| Formula | Space group | System | Functional | E_vac − EF [eV] |
|---|---|---|---|---|
| Zr2TaSe6 | R-3, rhombohedral | two-dimensional crystal, N = 2 layers | HISS+SOC | 5.06 |
| BaPdIn | C2/m, monoclinic | (001) surface plane, 22.8 Å thin film | hybrid DFT (HSE06) | 2.24 |
| Sr2Ni3 | Immm, orthorhombic | (100) surface plane, 6.3 Å thin film | BLYP | 1.40 |
| Hf2Rh2Au | P4/mbm, tetragonal | (100) surface plane, 3.7 Å thin film | hybrid DFT (HSE06) | 4.46 |